Computed values

With HSE06 hybrid DFT, we obtain for the N-H pair (Nᵢ–Hᵢ) in monoclinic HfO₂ (spin-polarized, total moment 1 μB at charge state +1 and 0 μB at charge state 0, not the lowest-energy structure but a metastable one at charge state 0) (remark: one charge is never the lowest (negative U); such barriers missed their lab check, and real ones can be far lower) a classical capture barrier from the configuration-coordinate curves (electron capture at charge +1) of 0.84 eV and a Marcus capture barrier (electron capture at charge +1) of 0.79 eV.